Within ωB97X-D3(BJ), the reactant adduct in the vapor-phase protolysis step Al(CH3)3 + CH3CH2OH → Al(CH3CH2O)(CH3)2 + CH4 (singlet) is found to have a H–C separation for the bond created by the reaction of 2.90 Å and a Mayer bond order of the H–C bond formed in the reaction of 0.00.